With DFT (LDA), we obtain for β-GaSe (P6_3/mmc, no. 194) a lowest zone-centre optic mode frequency (negative when imaginary) of 11.84 1/cm.